We ran r2SCAN+rVV10 on the reaction O-H* + Hf(NMe2)4 → O-Hf(NMe2)3* + HNMe2 (Hf(NMe2)4 = tetrakis(dimethylamido)hafnium) at a full inhibitor layer of (3-aminopropyl)triethoxysilane (bound by APTES + H* → SiC7H18NO2* + C2H6O; 1.4 per nm²) on a-SiO2 (4.1 OH/nm²) (in-plane cell area 1.45 nm²) (remark: not checked against measurements; from a constrained structure, not a true saddle; one patch of a glass that a learned potential made; the slab has a lower form) and found that its transition-state energy relative to the separated reactants is -0.42 eV and its activation barrier relative to the adsorbed state is 0.32 eV.
When the reaction O-H* + MoO2Cl2 → O-MoO2Cl* + HCl at a full inhibitor layer of acetic acid (bound by AcOH + OH* → C2H3O2* + H2O; 5.4 per nm²), less one molecule per cell, on a-Al2O3 (7.2 OH/nm²) (in-plane cell area 1.11 nm²) is calculated with rev-vdW-DF2//r2SCAN+rVV10 (remark: not checked against measurements; one patch of a glass that a learned potential made; the reference layer relaxed to a lower form; the slab has a lower form), the transition-state energy relative to the separated reactants is 0.47 eV, the activation barrier relative to the adsorbed state is 1.36 eV, the reaction energy to the adsorbed products, relative to the separated reactants is -0.07 eV and the ΔE, separated reactants → separated products is 0.32 eV.
When the reaction MoCl5 → MoCl4* + Cl* at a full inhibitor layer of butanal (bound by butanal → C4H7O* + ½ H2; 5.9 per nm²), less one molecule per cell, on bare (110) face of molybdenum (in-plane cell area 1.54 nm²) is calculated with optB88-vdW//r2SCAN+rVV10 (remark: not checked against measurements; the inhibitors move aside, over an unknown barrier; the top may be a constrained point on the way into the layer), the transition-state energy relative to the separated reactants is -0.25 eV.
We ran optB88-vdW//r2SCAN+rVV10 on the reaction N-H* + MoO2Cl2 → N-MoO2Cl* + HCl at a full inhibitor layer of 1,2,4-triazole (bound by triazole + NH2* → C2H2N3* + NH3; 3.4 per nm²), less one molecule per cell, on amorphous Si3N4 film surface with NH2 and NH site densities of 4.3 and 4.3 nm⁻², respectively (in-plane cell area 1.16 nm²) (remark: not checked against measurements; its edge-sharing tetrahedra may be unusually reactive; one patch of a glass that a learned potential made; the slab has a lower form) and found that its transition-state energy relative to the separated reactants is 0.26 eV, its activation barrier relative to the adsorbed state is 1.69 eV, its reaction energy to the adsorbed products, relative to the separated reactants is 0.11 eV and its ΔE, separated reactants → separated products is 0.41 eV.
When the reaction HfCl4 → HfCl3* + Cl* at a full inhibitor layer of ethanol (bound by EtOH → C2H5O* + ½ H2; 5.7 per nm²), less one molecule per cell, on bare (0001) face of ruthenium (in-plane cell area 1.57 nm²) is calculated with r2SCAN+rVV10 (remark: not checked against measurements; a higher saddle may lie on the way; an unconfirmed saddle; the inhibitors move aside, over an unknown barrier), the transition-state energy relative to the separated reactants is -2.92 eV and the shift of the transition-state energy by the inhibitor, inhibited less uninhibited surface, each at its best site is -0.10 eV.
We ran rev-vdW-DF2//r2SCAN+rVV10 on the reaction MoCl5 → MoCl4* + Cl* at a full inhibitor layer of (dimethylamino)trimethylsilane (bound by SiMe3(NMe2) → SiC5H14N* + ½ H2; 2.0 per nm²) on bare (110) face of tungsten (in-plane cell area 1.48 nm²) (remark: not checked against measurements; from a constrained structure, not a true saddle; the inhibitors move aside, over an unknown barrier) and found that its transition-state energy relative to the separated reactants is -5.11 eV and its shift of the transition-state energy by the inhibitor, inhibited less uninhibited surface, each at its best site is 1.03 eV.
We ran HSE06-D3(BJ)//r2SCAN+rVV10 on the reaction O-H* + Hf(MeCp)2Me(OMe) → O-Hf(MeCp)2(OMe)* + CH4 (Hf(MeCp)2Me(OMe) = methoxo(methyl)bis(methylcyclopentadienyl)hafnium) at a full inhibitor layer of (dimethylamino)trimethylsilane (bound by SiMe3(NMe2) + H* → SiC3H9* + C2H7N; 2.5 per nm²), less one molecule per cell, on a-HfO2 (6.7 OH/nm²) (in-plane cell area 1.19 nm²) (remark: not checked against measurements; a spectator ligand has slipped on or left its metal; an unconfirmed saddle; one patch of a glass that a learned potential made) and found that its transition-state energy relative to the separated reactants is 0.28 eV, its activation barrier relative to the adsorbed state is 1.67 eV and its shift of the transition-state energy by the inhibitor, inhibited less uninhibited surface, each at its best site is 0.95 eV.
When the reaction [C2H5O]* + Ru(dmbd)(CO)3 → [C2H5O]Ru(dmbd)(CO)2* + CO (Ru(dmbd)(CO)3 = tricarbonyl(2,3-dimethylbutadiene)ruthenium) at a full inhibitor layer of ethanol (bound by EtOH → C2H5O* + ½ H2; 6.7 per nm²) on clean TiN (100) facet (in-plane cell area 1.78 nm²) is calculated with optB88-vdW//r2SCAN+rVV10 (remark: not checked against measurements; from a constrained structure, not a true saddle), the transition-state energy relative to the separated reactants is 5.04 eV and the activation barrier relative to the adsorbed state is 5.63 eV.
When the reaction Hf-N + NH3 → Hf-NH2 + H-N of one molecule with one Hf-N bond in Hf2Si2O5N2 in the amorphous state (attack at the Hf of one HfO4N2 unit, 2.38 Å bond taken as typical, leaving N attached to 2 Si and 2 Hf at 94°, 96° and 141° to this bond) is calculated with r2SCAN+rVV10 (remark: barely checked against measurements; a learned potential made the glass; other bonds change too; probably about 0.2 eV too low, to judge by coupled cluster on molecules; the search is unsure in glasses with a metal; the highest of 2 saddles), the E_TS (vs. free gas + empty glass) is 1.85 eV and the energy barrier relative to the most stable pre-reaction complex at the bond is 1.87 eV.
When the reaction Si-H* + Hf(NMe2)4 → Si-Hf(NMe2)3* + HNMe2 (Hf(NMe2)4 = tetrakis(dimethylamido)hafnium) at a full inhibitor layer of butylphosphonic acid (bound by BuPO3H2 + H* → PC4H10O3* + H2; 5.1 per nm²), less one molecule per cell, on H/Si(100)-(2×1) at one H per dimer atom (in-plane cell area 1.18 nm²) is calculated with rev-vdW-DF2//r2SCAN+rVV10 (remark: not checked against measurements; a structure isn't fully relaxed; a surface atom is drawn up, over an unknown barrier; from a constrained structure, not a true saddle; its electronic state is in doubt; other bonds change too), the transition-state energy relative to the separated reactants is 6.21 eV and the activation barrier relative to the adsorbed state is 6.82 eV.
When the reaction O-H* + Ru(EtCp)2 → O-Ru(EtCp)* + EtCpH (Ru(EtCp)2 = bis(ethylcyclopentadienyl)ruthenium) at a full inhibitor layer of butanethiol (bound by BuSH + OH* → C4H9S* + H2O; 3.0 per nm²) on hydroxylated m-ZrO2(-111) surface (4.5 bridging OH/nm²) (in-plane cell area 1.33 nm²) is calculated with HSE06-D3(BJ)//r2SCAN+rVV10 (remark: not checked against measurements; from a constrained structure, not a true saddle), the transition-state energy relative to the separated reactants is 2.85 eV, the activation barrier relative to the adsorbed state is 3.77 eV and the shift of the transition-state energy by the inhibitor, inhibited less uninhibited surface, each at its best site is 2.07 eV.
When the reaction Ge-O + HF → Ge-F + H-O of one molecule with one Ge-O bond in amorphous GeO2 (at one 1.77 Å bond picked for a low product, with the attacked Ge bonded to 4 O, and the leaving O to 2 Ge at an angle of 114° to the bond) is calculated with PBE0-D3(BJ) on r2SCAN+rVV10 geometries (remark: barely checked against measurements; a learned potential made the glass; probably about 0.2 eV too low, to judge by coupled cluster on molecules), the E_TS (vs. free gas + empty glass) is 0.31 eV and the energy barrier relative to the most stable pre-reaction complex at the bond is 0.47 eV.